{"formula": "Bi₂PS", "sg": "R3̄m", "xc": "N12", "computed E_g [eV]": 0.00}
{"formula": "ordered TiCo₂In₀.₅Al₀.₅", "sg": "P4/mmm", "xc": "PBEsol+DMFT", "computed E_g [eV]": 0.00}
{"formula": "Cu₃Se₂", "sg": "R32", "xc": "SevenNet-l3i5 (machine-learned potential)", "arithmetic mean of the Voigt and Reuss shear moduli [GPa]": 22.22, "aggregate Young's modulus Y (VRH) [GPa]": 60.20, "c11 [GPa]": 114.1, "c12 [GPa]": 63.62, "c13 [GPa]": 49.04, "c33 [GPa]": 83.34}
{"formula": "B₈N₂AsP₃Sb₂", "sg": "C2", "xc": "GW (G0W0@HSE06)", "computed E_g [eV]": 2.13}
{"formula": "CuSbAs₂", "sg": "I4̄2d", "xc": "DFT-r2SCAN", "DOS within ~0.2 eV of E_F [states/eV per atom]": 0.095}
{"formula": "CCoTS", "sg": "Fmm2", "xc": "DFT-HSE06", "largest atomic spin magnetic moment [Bohr magnetons]": 2.402}
{"formula": "ZrMoSi", "sg": "P6̄2m", "xc": "r2SCAN+rVV10", "atomic volume [Å^3/atom]": 16.7}
{"formula": "Ba₂TlPCl₂", "sg": "P6̄m2", "case": "uniaxially strained by -1.5% along [11̄00]", "xc": "GW (G0W0@LDA)", "computed E_g [eV]": 1.40}
{"formula": "Ca2TaPt4Si3", "sg": "P-4m2", "xc": "DFT-HSE06", "DOS within ~0.2 eV of E_F [states/eV per atom]": 0.472, "arithmetic mean of the Voigt and Reuss shear moduli [GPa]": 39.88, "aggregate Young's modulus Y (VRH) [GPa]": 109.7, "c11 [GPa]": 176.9, "c12 [GPa]": 112.0, "c13 [GPa]": 133.7}
{"formula": "NiAu2", "sg": "Cmmm", "xc": "PET-OMat-S (machine-learned potential)", "atomic volume [Å^3/atom]": 15.6}
{"formula": "AlTeF", "sg": "P1̄", "xc": "PET-MAD-S 1.6+D3(BJ) (machine-learned potential)", "bulk modulus [GPa]": 22}
{"formula": "RbLi₂BrCl₂", "sg": "Immm", "case": "+1.6% [010] uniaxial strain, lateral dimensions fixed", "xc": "DFT (LDA)", "remark": "doubtful", "harmonic mean of the directional hole effective masses [mₑ]": 1.246}